Crystal, Symmetry, Case, Theory, Remark, Result
GaMn2W, No. 225, "(110) surface, film 6.2 angstroms in thickness", DFT-HSE06, doubtful: it includes the strain energy of another functional's geometry, surface energy 0.39 J m⁻²
Hg2Zn3Se5, Imm2, "(100) surface, 6.2 Å film", DFT-HSE06, -, surface energy 0.29 J m⁻²
Au4ZrLi, No. 216, -, MS0, -, density of electronic states g(E) within roughly 0.4 eV on either side of the Fermi level 0.504 states/eV per atom
WFe5Si4, No. 123, -, DFT-PBEsol, without LO-TO splitting, maximum zone-center phonon frequency (no LO-TO splitting) 490 cm^-1
FeNi3Ga12, Amm2, -, DFT-HSE06, doubtful: it includes the strain energy of another functional's geometry, NiGa3–FeGa3 mixing energy (P42/mnm endmembers as reference) -7.154 meV atom⁻¹
Ti4VN4, I4/m, "Mo substituting for V, 1 in 4", AM05, -, density of electronic states g(E) within roughly 0.4 eV on either side of the Fermi level 0.437 states/eV per atom
AuMnO3, No. 11, "(100) surface, film 8.9 angstroms in thickness", LDA+U, not the ground state, net spin moment 0.80 Bohr magnetons per atom
Ag2Te2S, No. 12, -, DFT-r2SCAN, -, wavenumber of the lowest-lying optical phonon at the Brillouin zone centre (negative if imaginary) 28.43 cm^-1
manganese(II) fluorosulfate, No. 147, "2D sheet, layer count 3", r2SCAN+D3(BJ), -, average nearest-neighbour interatomic distance 1.531 angstrom; vertical distance between the top and bottom atoms 19.79 angstrom; average spacing between neighboring layers 6.740 angstrom
RaAs2O6, No. 162, "(10-11) surface, film 10.4 angstroms in thickness", BEEF-vdW, -, VBM depth below vacuum 6.84 eV
SnAgBa, No. 198, "(001) surface, film 14.5 angstroms in thickness", DFT-PBEsol, -, surface energy 0.59 J m⁻²
HfTiCrN3, No. 156, "(11-20) surface, film 6.1 angstroms in thickness", DFT-HSE06, "not the ground state; doubtful: the cells may be in different spin or electronic states, so their differences needn't come from the stated change", net spin moment 0.34 Bohr magnetons per atom